Simulation summary

At the RPBE ΔSCF on r2SCAN+rVV10 geometries level, a surface Mo atom (bonded to 10 Mo, and to 2 C of the adsorbate; 0.1 Å above the adsorbate-free surface's top heavy atom; one of 2 alike) beside intact adsorbed (benzene)(1,3-cyclohexadiene)ruthenium on uncovered (110) face of molybdenum (coverage 0.89 per nm²) (remark: its lab check passed, but had no case like this; partly dissociated, with a bond stretched by over 18%) shows a core-level Mo 3d5/2 binding energy (from the Fermi level, calibrated to one measured line) of 227.67 eV and a core-level Mo 3d5/2 binding-energy shift (relative to the substrate's own line) of -0.23 eV.